Simulation summary

We ran r2SCAN on HSE06 geometries on substitutional B on the C site paired with the C self-interstitial (B(C)–Cᵢ) in 4H-silicon carbide (4H polytype, charge 0, spin 1/2, on the quasi-cubic site of C, about Cs symmetry, nucleus: Si with 3 C at 1.86 to 1.88 Å and 1 B at 1.90 Å, 2.56 Å from the atom with the most spin) (remark: this charge is never the stable one) and found that its net spin on the atom (in its Voronoi cell) is 0.067 electrons. We ran hybrid DFT (HSE06) on C on a lattice site paired with C at an interstitial site (C(Si)–Cᵢ) in c-silicon (charge -1, spin 1/2, about C2v symmetry, nucleus: Si with 4 Si at 2.34 to 2.35 Å, 4.43 Å from the atom with the most spin, mean of 4 alike) and found that its net spin on the atom (in its Voronoi cell) is 0.013 electrons, its net s spin on the atom (in its PAW sphere) is 0.001 electrons and its net p spin on the atom (in its PAW sphere) is 0.004 electrons. When an O antisite on the N site paired with a vacancy on the N sublattice (O(N)–V(N)) in orthorhombic disilicon dinitride oxide (Si₂N₂O) (space group Cmc2₁, #36) (charge -1, spin 1/2, about C1 symmetry, nucleus: Si with 1 O at 1.70 Å, 1 N at 1.88 Å and 2 Si at 2.25 to 2.36 Å, with the most spin) is calculated with DD-PBE0 on HSE06 geometries, the net spin on the atom (in its Voronoi cell) is 0.339 electrons. When substitutional B on the Si site paired with a vacancy on the Si sublattice (B(Si)–V(Si)) in zinc-blende SiGe (an ordered alloy, charge 0, spin 1/2, about Cs symmetry, nucleus: Si with 4 Ge at 2.40 to 2.41 Å, 6.11 Å from the atom with the most spin, mean of 2 alike) is calculated with r2SCAN on HSE06 geometries, the net spin on the atom (in its Voronoi cell) is 0.019 electrons. We ran r2SCAN on HSE06 geometries on Ir at an interstitial site (Irᵢ) in α-quartz silicon dioxide (space group P3₂21, #154) (charge +1, spin 1, about C2 symmetry, nucleus: Si with 4 O at 1.60 to 1.63 Å, 3.4 Å from the atom with the most spin, mean of 2 alike) and found that its net spin on the atom (in its Voronoi cell) is 0.001 electrons. When substitutional Au on the Hf site (Au(Hf)) in baddeleyite-type hafnia (charge +2, spin 1/2, about C1 symmetry, nucleus: Hf with 7 O at 2.01 to 2.29 Å, 2.19 Å from the atom with the most spin, mean of 2 alike) is calculated with hybrid DFT (HSE06), the net spin on the atom (in its Voronoi cell) is -0.010 electrons, the net p spin on the atom (in its PAW sphere) is -0.001 electrons and the net d spin on the atom (in its PAW sphere) is -0.009 electrons. We ran r2SCAN on HSE06 geometries on a vacancy of Hf in HfSiO4 (space group I41/amd) (charge +1, spin 1/2, about C1 symmetry, nucleus: Hf with 8 O at 2.09 to 2.28 Å, 4.56 Å from the atom with the most spin) (remark: the state is in doubt) and found that its net spin on the atom (in its Voronoi cell) is -0.001 electrons. When substitutional Ge on the Si site paired with a vacancy on the Si sublattice (Ge(Si)–V(Si)) in β-silicon nitride (charge -1, spin 1/2, about C1 symmetry, nucleus: Si with 4 N at 1.69 to 1.75 Å, 1.69 Å from the atom with the most spin) is calculated with PBEsol on HSE06 geometries, the net spin on the atom (in its Voronoi cell) is 0.001 electrons. When O on P's site in zinc-blende InP (space group F-43m) (charge 0, spin 1/2, about Td symmetry, nucleus: P with 4 In at 2.56 Å, 7.23 Å from the atom with the most spin, mean of 12 alike, the lower in isotropic coupling's size of 2 such) is calculated with hybrid DFT (HSE06), the net spin on the atom (in its Voronoi cell) is 0.001 electrons.